Simulation summary

crystal; symmetry; system; method; remark; energy of formation [eV per atom]
Ga2AlP3; Cm; Cm atomic arrangement with 39% mixed pairs; MS2; doubtful: it includes the strain energy of another functional's geometry; -0.52
Hf6SiGe5; C2; -; MS2; doubtful: it includes the strain energy of another functional's geometry; -0.71
K2FeSe2; Ibam; -; hybrid DFT (HSE06); -; -1.07
ordered Ba0.75Ca0.25O; Cmmm; -; DFT (LDA); -; -2.87
Ti3TaMn4; C2/m; -; DFT (PBEsol); -; -0.30
Na2CoS2; Ibam; -; rMS-RPBEl; doubtful: it includes the strain energy of another functional's geometry; -0.70
CaInAsSe; R3m; -; RPA@r²SCAN; -; -1.01
AgGaSO; Pc; P1 atomic arrangement with 50% mixed pairs; DFT (LDA); -; -0.90
GeWS2Se2; C2/m; -; rVV10; -; -0.34
In2AlN2As; P3m1; -; DFT (LDA); -; -0.34
Y4Pt4GaSn; P4/mbm; -; DFT (r2SCAN); -; -1.18
BaTa4O6; P4/mmm; -; hybrid DFT (HSE06); doubtful: it includes the strain energy of another functional's geometry; -2.56
Co2Ir3Al4; Pmmm; -; DFT (PBEsol); -; -0.26
NaCuZrS3; Cmcm; -; WC; doubtful: it includes the strain energy of another functional's geometry; -1.33
Mg2SiGe2; R3m; -; DFT (LDA); doubtful: it includes the strain energy of another functional's geometry; 0.30
Ba3Hf2O7; I4/mmm; -; DFT (PBEsol); -; -3.39